Computed values

Q: What does DFT (r2SCAN) give for Y2PdZn3Al4 in P-4m2?
A: The Y 4d partial density of states at the Fermi level per eV per Y atom is 0.83, the Pd 4d partial density of states at the Fermi level per eV per Pd atom is 0.22, the Zn 3d partial density of states at the Fermi level per eV per Zn atom is 0.016 and the Al 3p partial density of states at the Fermi level per eV per Al atom is 0.33.

Task: estimate the DFT (r2SCAN) result for Zr₂CuAl in P4/mmm, #123.
Answer: volume 18.1 Å3/atom

Q: What does DFT (r2SCAN) give for Ca2Au3ZnAl4 in P-4m2?
A: The number of electrons in occupied 5d states per Au atom is 9.6, the DOS-weighted average of E − EF over occupied Au 5d states is -5.56 eV, the number of electrons in occupied 3d states per Zn atom is 10, the DOS-weighted average of E − EF over occupied Zn 3d states is -7.64 eV, the number of electrons in occupied 3p states per Al atom is 2.7 and the DOS-weighted average of E − EF over occupied Al 3p states is -3.03 eV.

Q: What does DFT (r2SCAN) give for La₂WO₆ in P2₁2₁2₁, #19?
A: The average Bader volume per La atom is 18.7 Å^3, the average Bader volume per W atom is 8.7 Å^3 and the average Bader volume per O atom is 14.6 Å^3.

Task: estimate the r2SCAN+rVV10 result for Na₃Tm₃TeSe₈ in R3̄m, #166 (remark: 4f levels left out).
Answer: theoretical Eg^dir 1.86 eV, theoretical band-gap energy (incl. SOC) 1.60 eV and theoretical minimum direct band gap with spin-orbit coupling 1.79 eV

Q: What does DFT (r2SCAN) give for FeGa₂Se₃S in P1, #1?
A: The volume is 23.6 Å3/atom.

Task: estimate the DFT (r2SCAN) result for Sc₅ZrRu₄ in P4/mmm, #123.
Answer: lightness in the CIE L*a*b* color space 73, CIELAB a* -5, b* 3 and CIELAB chroma 5

Task: estimate the r2SCAN shifted to the HSE06 gap result for NaLi2AsS4 in Pmn21.
Answer: long-wavelength refractive index 2.06, high-frequency dielectric constant 4.24, 589 nm refractive index 2.14, optical anisotropy Δn in the long-wavelength limit 0.013, birefringence Δn at 589 nm 0.018 and constringence 18

Task: estimate the r2SCAN+rVV10 result for Y₈SiTe₄S₃ in R3̄m, #166.
Answer: number of electrons in occupied 4d states per Y atom 2.2, number of electrons in occupied 3p states per Si atom 3.2, DOS-weighted average of E − EF over occupied Si 3p states -2.21 eV, number of electrons in occupied 5s states per Te atom 1.6, DOS-weighted average of E − EF over occupied Te 5s states -12.44 eV and number of electrons in occupied 5p states per Te atom 4.6

Q: What does DFT (r2SCAN) give for ZnTi₃N₂ in P6₃/mmc, #194?
A: The unscreened plasma energy of the conduction electrons is 2.60 eV, the negative of the ratio of the real to the imaginary part of the permittivity at 633 nm is 0.01, the solar absorptance of an opaque sample is 40 %, the light transmittance τv of a 10 nm layer is 23 % and the mean ε2 over 800–2500 nm (interband only, no Drude term) is 43.

Q: What does DFT (r2SCAN) give for Ba2TbSbO6 in Fm-3m?
A: The number of electrons in occupied 5p states per Sb atom is 1.1, the centroid of the occupied Sb 5p PDOS (E_VBM = 0) is -3.98 eV, the number of electrons in occupied 2p states per O atom is 5.1 and the centroid of the occupied O 2p PDOS (E_VBM = 0) is -1.64 eV.

Q: What does DFT (r2SCAN) give for Ba₂Ni₃N₂ in Aea2, #41?
A: The volume is 19.3 Å3/atom.

Q: What does r2SCAN+rVV10 give for La₂BeSb₄ in P4̄m2, #115?
A: The (ρλ)_max (worst transport axis) is 70.8 ×10⁻¹⁶ Ω m².

Q: What does DFT (r2SCAN) give for TiRhCuAl in F4̄3m, #216?
A: The enthalpy of formation is -0.67 eV per atom.

Task: estimate the hybrid DFT (HSE06) result for K₃YU₂O₉ in P3̄m1, #164.
Answer: theoretical band-gap energy 3.82 eV

Task: estimate the r2SCAN+rVV10 result for IrAsS₄ in C2/m, #12.
Answer: b-axis hole effective mass 0.43 m_e, effective mass of holes in a direction inclined at 27° to [101] 1.0 m_e and effective mass of holes in a direction inclined at 15° to [101̄] 8.7 m_e

Task: estimate the r2SCAN+SOC result for InCrWO₆ in P3̄1c, #163.
Answer: orbital moment per Cr atom (M ∥ c) -0.025 Bohr magnetons, orbital moment per W atom (M ∥ c) -0.002 Bohr magnetons, μ_orb of Cr (spins ∥ [1 1̄ 0]) -0.025 Bohr magnetons and μ_orb of W (spins ∥ [1 1̄ 0]) -0.005 Bohr magnetons

Task: estimate the DFT (r2SCAN) result for Cu₅SnAs in P4/mmm, #123.
Answer: real part of the dielectric constant at a wavelength of 633 nm 0.09 and imaginary relative permittivity (2nk) at 633 nm 13

Q: What does r2SCAN+rVV10 shifted to the HSE06 gap give for SiPF in P3m1, #156?
A: The absorption threshold for vertical transitions at α = 1 μm⁻¹ is 4.00 eV, the theoretical E_onset − Eg is 0.64 eV, the absorption threshold for vertical transitions at α = 10 μm⁻¹ is 4.67 eV, the optical absorption coefficient for vertical transitions at a wavelength of 589 nm is 0.00 per μm and the ideal PCE at 0.5 μm absorber thickness (direct transitions only) is 0.1 %.

Task: estimate the r2SCAN+U result for EuMn(CO₃)₂ in R3̄, #148.
Answer: theoretical band-gap energy 1.06 eV

Task: estimate the r2SCAN+rVV10 shifted to the HSE06 gap result for Ca₃CeTh₂P₆ in C2/m, #12.
Answer: refractive index at 589 nm for light polarized along b 3.12, refractive index nearly perpendicular to (100) at a wavelength of 589 nm 3.16 and refractive index at 10° from [001] at a wavelength of 589 nm 3.10

Q: What does DFT (r2SCAN) give for Y₅Sn₂Ge₂ in Cmce, #64?
A: The compression modulus is 64 GPa.

Q: What does r2SCAN+rVV10 give for SnSb in I4mm?
A: The real part of the dielectric constant at a wavelength of 633 nm is -10 and the imaginary relative permittivity (2nk) at 633 nm is 27.

Q: What does hybrid DFT (HSE06) give for KCmO₂ in R3̄m, #166?
A: The theoretical Eg^dir is 4.05 eV and the theoretical band-gap energy (incl. SOC) is 3.61 eV.